We ran DFT-r2SCAN on Rb4AcPa3O12 (space group Im-3m) and found that its total spin magnetization with SOC is 0.00 μB per formula unit.